compound  symmetry  system  theory  remark  total energy minus that of the Cm configuration in which 42% of pairs are unlike [meV atom⁻¹]
monoclinic Be2ZnCd2SSe4  Cm  P1 order with 50% unlike pairs  hybrid DFT (HSE06)  -  4.695
monoclinic ordered Si0.75Ge0.25C  Cm  Cm order with 33% unlike pairs  DFT (LDA)  doubtful: it includes the strain energy of another functional's geometry  -1.035